Q: What does r2SCAN, with a core hole give for Ti<sub>2</sub>SeS<sub>3</sub> (No. 164) (element: Ti)?
A: The site-averaged titanium 2p3/2 XPS binding energy calculated with a core hole is 455.23 eV and the ΔE<sub>B</sub> of Ti 2p3/2 (max − min over sites) is 0.12 eV.